Calculations on the reaction [C6H6N]* + Hf(MeCp)2Me2 → Me* + [C6H6N]Hf(MeCp)2Me (Hf(MeCp)2Me2 = dimethylbis(methylcyclopentadienyl)hafnium) at a full inhibitor layer of aniline (bound by aniline → C6H6N* + ½ H2; 5.4 per nm²), less one molecule per cell, on bare Cu(111) surface (1.48 nm² cell) with r2SCAN+rVV10 (remark: not checked against measurements; a surface atom is drawn up, over an unknown barrier) yield a reaction energy (from the separated reactants to the adsorbed products) of 1.40 eV and a reaction energy (from the separated reactants to the separated products) of 2.50 eV. With rev-vdW-DF2//r2SCAN+rVV10, we obtain for the reaction Mo(NMe2)4 → Mo(NMe2)3* + NMe2* (Mo(NMe2)4 = tetrakis(dimethylamido)molybdenum) at a full inhibitor layer of aniline (bound by aniline → C6H6N* + ½ H2; 2.7 per nm²), less one molecule per cell, on bare W(110) (1.48 nm² cell) (remark: not checked against measurements; a higher saddle may lie on the way) a transition-state energy (relative to the separated reactants) of 0.67 eV and a shift of the transition-state energy by the inhibitor (inhibited less uninhibited surface, each at its best site) of 4.90 eV. Calculations on the reaction MoF6 → MoF4* + F* + F* at a full inhibitor layer of 3-hexyne (bound by hexyne → C6H9* + ½ H2; 3.3 per nm²) on bare Mo(110) surface (1.54 nm² cell, gas at 10 Pa) with transition-state theory on r2SCAN+rVV10 (remark: not checked against measurements; from a constrained structure, not a true saddle; the adsorbed precursor is ionized, so this holds only at about one per cell; the inhibitors move aside, over an unknown barrier; the top is only an upper limit; the top may be a constrained point on the way into the layer; with estimated vibrations) yield a log10 of the prefactor of the reaction from the adsorbed state in s⁻¹ (400 °C) of 12.3 and a log10 of the rate constant of the reaction from the adsorbed state in s⁻¹ (400 °C) of 7.7. With optB88-vdW//r2SCAN+rVV10, we obtain for the reaction Ru(EtCp)* + H2 → RuH* + EtCpH on hydroxylated monoclinic ZrO2(-111), with 4.5 bridging OH per nm², carrying the product of O-H* + Ru(EtCp)(dmpd) → O-Ru(EtCp)* + Hdmpd (1.33 nm² cell) (remark: not checked against measurements) a reaction energy (from the separated reactants to the separated products) of 2.79 eV. With HSE06-D3(BJ)//r2SCAN+rVV10, we obtain for the reaction Mo(PhEt)(PhEt·H)* + H2 → MoH(PhEt)(PhEt·H)* + H* (with that H on an atom that held the fragment) on amorphous Ta2O5 at 4.7 OH·nm⁻² bearing the O-Mo(PhEt)(PhEt·H)* species left when Mo(PhEt)2 reacts with O-H* and the H goes onto one ethylbenzene ring (1.27 nm² cell) (remark: not checked against measurements; a higher saddle may lie on the way; a lower path may exist; includes a rearrangement of the surface; its electronic state is in doubt; one patch of a glass that a learned potential made; the adsorbed and transition states count from slightly different forms of the surface; the precursor's own reaction is doubtful; the reference surface isn't in its lowest form; the slab has a lower form; the surface rearranged as it relaxed) an activation barrier (from the adsorbed state) of 1.29 eV. With ωB97M-V//r2SCAN+rVV10, we obtain for H2 adsorbed on a full inhibitor layer of butyl(dimethylamino)dimethylsilane (bound by SiMe2(nBu)(NMe2) + H* → SiC6H15* + C2H7N; 2.1 per nm²) on a-SiO2 (4.1 OH/nm²) (1.45 nm² cell) (remark: r2SCAN+rVV10 missed its lab check on layers' densities and losses; one patch of a glass that a learned potential made; the slab has a lower form) a molecular adsorption energy (negative if bound) of -0.07 eV. Calculations on WOCl4 adsorbed on a full inhibitor layer of butanethiol (bound by BuSH → C4H9S* + ½ H2; 5.6 per nm²) on bare TiN(100) surface (1.78 nm² cell) with r2SCAN+rVV10 (remark: not checked against measurements; the adsorbed precursor is ionized, so this holds only at about one per cell; the reference layer relaxed to a lower form) yield a molecular adsorption energy (negative if bound) of -0.78 eV. With transition-state theory on ωB97M-V//r2SCAN+rVV10, we obtain for tetrakis(dimethylamido)hafnium adsorbed on a full inhibitor layer of phenylphosphonic acid (bound by PhPO3H2 + OH* → PC6H5O3* + H* + H2O; 3.3 per nm²), less one molecule per cell, on amorphous HfO2 with 6.7 OH per nm² (1.19 nm² cell, gas at 10 Pa) (remark: not checked against measurements; one patch of a glass that a learned potential made; with estimated vibrations) a log10 of the equilibrium fractional coverage by the intact molecule, ignoring reactions (250 °C) of -5.9. With r2SCAN+rVV10, we obtain for bis(ethylcyclopentadienyl)ruthenium adsorbed on a full inhibitor layer of phenylphosphonic acid (bound by PhPO3H2 → PC6H6O3* + ½ H2; 1.9 per nm²) on bare Ru(0001) surface (1.57 nm² cell) (remark: not checked against measurements) a molecular adsorption energy (negative if bound) of -1.25 eV. Calculations on the reaction C8H17S* + H2 → OctSH + H* at a full inhibitor layer of 1-octanethiol (bound by OctSH + OH* → C8H17S* + H2O; 4.5 per nm²) on amorphous Al2O3 with 7.2 OH per nm² (1.11 nm² cell, gas at 10 Pa) with transition-state theory on optB88-vdW//r2SCAN+rVV10 (remark: r2SCAN+rVV10 missed its lab check on layers' densities and losses; one patch of a glass that a learned potential made; the slab has a lower form) yield a Arrhenius activation energy of the reaction from the adsorbed state (250 °C) of 1.47 eV, a log10 of the rate constant of the reaction from the adsorbed state in s⁻¹ (250 °C) of -2.7, a log10 of the reverse rate constant in s⁻¹ (250 °C) of 6.0, a Arrhenius activation energy of desorption of the gaseous product (250 °C) of 1.22 eV, a log10 of the rate constant of desorption of the gaseous product in s⁻¹ (250 °C) of 7.6 and a log10 of the reaction probability per collision (250 °C) of -16.8. With transition-state theory on optB88-vdW//r2SCAN+rVV10, we obtain for the reaction Cl* + MoOCl4 → MoOCl5* (bound by one of its O in the place of that Cl) on Cl-capped silicon (100)-(2×1) surface, one Cl on each atom of the dimers (1.18 nm² cell, gas at 10 Pa) (remark: r2SCAN+rVV10 missed its lab check on sticking probabilities; the product can fall back, so it assumes a further step that takes 1 s; with estimated vibrations) a log10 of the net rate per site in s⁻¹, ignoring competing reactions (150 °C) of -10.6, a log10 of the net rate per site in s⁻¹, ignoring competing reactions (250 °C) of -11.0, a log10 of the net rate per site in s⁻¹, ignoring competing reactions (350 °C) of -11.2 and a log10 of the net rate per site in s⁻¹, ignoring competing reactions (450 °C) of -11.4. Calculations on MoF6 adsorbed on GaN(0001) with a mixed 3:1 OH:H2O termination, one group on every top Ga atom (1.05 nm² cell) with r2SCAN+rVV10 (remark: includes a surface proton's move; the polar slab has an unscreened field; the slab has a lower form) yield a change in the cell's dipole moment on adsorption (positive if its positive end points outward) of -0.84 e Å, a zero-point correction to the adsorption energy of 0.04 eV and a harmonic entropy of adsorption (250 °C, 1 bar) of -211 J/(mol K). With transition-state theory on r2SCAN+rVV10, we obtain for the reaction Hf(NMe2)4 → C8H23HfN4* + H* (by C-H scission; Hf(NMe2)4 = tetrakis(dimethylamido)hafnium) at a full inhibitor layer of pyridine (bound by pyridine → C5H4N* + ½ H2; 4.2 per nm²), less one molecule per cell, on bare Pt(111) (1.67 nm² cell, gas at 10 Pa) (remark: not checked against measurements; with estimated vibrations) a Arrhenius activation energy of the reaction from the adsorbed state (250 °C) of 0.81 eV, a log10 of the prefactor of the reaction from the adsorbed state in s⁻¹ (250 °C) of 9.2, a log10 of the rate constant of the reaction from the adsorbed state in s⁻¹ (250 °C) of 1.5, a log10 of the reverse rate constant in s⁻¹ (250 °C) of 4.6 and a log10 of the reaction probability per collision (250 °C) of -9.3. Calculations on the reaction Si-H* + MoCl5 → Si-Cl* + MoHCl4 on β-Si3N4(0001) with 6.0 Si-H/nm² and 6.0 NH/nm² (1.50 nm² cell, gas at 10 Pa) with transition-state theory on optB88-vdW//r2SCAN+rVV10 (remark: r2SCAN+rVV10 missed its lab check on sticking probabilities; includes a rearrangement of the surface; the adsorbed molecule has a nearly broken bond; with estimated vibrations) yield a Arrhenius activation energy of the reaction from the adsorbed state (250 °C) of 0.72 eV and a log10 of the rate constant of the reaction from the adsorbed state in s⁻¹ (250 °C) of 5.2. With r2SCAN+rVV10, we obtain for H2O adsorbed on a full inhibitor layer of butylphosphonic acid (bound by BuPO3H2 + OH* → PC4H10O3* + H2O; 1.4 per nm²) on amorphous WO3 with 4.1 OH/nm² (model of the native oxide on W) (1.46 nm² cell) (remark: one patch of a glass that a learned potential made) a shortest distance from the molecule's O to the surface's H of 1.51 Å, a shortest distance from the molecule's H to the surface's O of 1.85 Å and a net Bader charge of the adsorbed molecule of 0.04 e. Calculations on the reaction O-H* + RuCp2 → O-Ru(C5H5)* + CpH (RuCp2 = bis(cyclopentadienyl)ruthenium) on disordered RuO2 on Ru(0001) with an OH density of 3.8 nm⁻² (ruthenium native-oxide model) (1.57 nm² cell, gas at 10 Pa) with transition-state theory on rev-vdW-DF2//r2SCAN+rVV10 (remark: this method missed its lab check on sticking probabilities; its electronic state is in doubt; one patch of a glass that a learned potential made) yield a log10 of the net rate per site in s⁻¹, ignoring competing reactions (150 °C) of -6.7, a log10 of the net rate per site in s⁻¹, ignoring competing reactions (250 °C) of -5.4, a log10 of the net rate per site in s⁻¹, ignoring competing reactions (350 °C) of -4.5 and a log10 of the net rate per site in s⁻¹, ignoring competing reactions (450 °C) of -3.8. With ωB97M-V//r2SCAN+rVV10, we obtain for the reaction MoF6 → MoF5* + F* (with one of the surface's O pulled off it and onto the Mo) on a-InGaZnO4 (6.9 OH/nm²) (1.16 nm² cell) (remark: not checked against measurements; one patch of a glass that a learned potential made; other bonds change too; the slab has a lower form) a reaction energy (from the separated reactants to the adsorbed products) of -2.47 eV.